NaGaP2S6 [No. 149]
functional: optB86b-vdW
formation energy per atom: -0.53 eV/atom

Lu2Rh3Ge5 [No. 15], no spin
functional: r²SCAN
formation energy per atom: -0.74 eV/atom

PdPtCu [I4mm]
functional: r²SCAN
formation energy per atom: -0.11 eV/atom

KW4P5 [No. 194]
functional: GGA-PBE
formation energy per atom: -0.40 eV/atom

Th2Pd [No. 140]
functional: GGA-PBE
formation energy per atom: -0.51 eV/atom

cubic PbF2
functional: r²SCAN
formation energy per atom: -2.56 eV/atom
experimental value: formation enthalpy = -675.99 kJ/mol (beta, 298.15 K)

K2Sn2O3 [No. 199]
functional: r²SCAN
formation energy per atom: -1.59 eV/atom

OsBe2H6 [No. 225]
functional: r²SCAN
formation energy per atom: 0.13 eV/atom